According to r2SCAN meta-GGA, Ta2W2CN3 (space group P3m1, trigonal) has a calculated electronic band gap of 0.00 eV.

According to HSE06@PBE, the rutile HfO2 (001) surface (6.4 Å film) has a calculated electronic band gap of 5.78 eV. As measured, HfO2 (phase not stated) has a band gap of 6.0 eV (gate oxide).

According to HSE06@PBE, K2FCl (space group Pma2) has a calculated electronic band gap of 6.54 eV.

According to DFT (PBEsol), the ordered AlP0.5As0.5 (11-20) surface (space group P3m1, trigonal) (15.7 Å film) has a calculated electronic band gap of 1.50 eV.

According to AM05, the HfTiN (010) surface (space group Cmmm, orthorhombic) (11.2 Å film) has a calculated electronic band gap of 0.00 eV.

At the DFT (PBEsol) level, SiGe2N4 (space group Imma, orthorhombic) shows a calculated electronic band gap of 2.29 eV.

According to DFT (PBEsol), V5B2Si (space group I4/mcm) has a calculated electronic band gap of 0.00 eV.

According to revPBE, a (110)-oriented film of FeN (about 9 Å thick, with Al for the outermost Fe) has a calculated electronic band gap of 0.00 eV.

According to HSEsol, SnSb2Te4 (space group R-3m) (remark: doubtful: the step to a band edge, which was taken from another method's bands, may not hold here) has a calculated electronic band gap of 0.22 eV.

At the revPBE level, the AuSe (010) surface (space group C2/m, monoclinic) (3.7 Å film) shows a calculated electronic band gap of 0.00 eV. Experimentally, bulk AuSe (α, C2/m) has a band gap of 0.6 eV (bulk).

According to HSE06@PBE, InB3N4 (space group Pm, monoclinic) has a calculated electronic band gap of 1.30 eV.

According to HSE06@PBE, a sheet of SnBiSbTe4 (space group P21/m) (1 layer) has a calculated electronic band gap of 0.90 eV.

According to HSE06@PBE, the cubic AlSb (110) surface (4.4 Å film) has a calculated electronic band gap of 2.09 eV. As measured, bulk AlSb (sphalerite, F-43m) has a band gap of 1.58 eV (300 K, indirect).

According to DFT (PBE), the CoNiSi4 (101) surface (space group P4/mmm, tetragonal) (9.3 Å film) has a calculated electronic band gap of 0.00 eV.

At the DFT-LDA level, the (100) surface of RuAsP (space group Pmn21) (4.4 Å film) shows a calculated electronic band gap of 0.00 eV. In the lab, bulk RuAsP (phase not stated) shows an optical gap of 0.8 eV (298 K, approximate, sintered powder, diffuse reflectance).

At the DFT-LDA level, InGa2AlSb4 (space group P3m1) shows a calculated electronic band gap of 0.00 eV.